{"compound": "MgCd2ZnO4", "space_group": "P3m1", "method": "DFT (LDA)", "calculated band-gap energy [eV]": 0.30}
{"compound": "As2 B4 P1 Sb1", "space_group": "P-42m, no. 111", "method": "PET-OMat-S (machine-learned potential)", "heat of formation [eV/atom]": 0.07}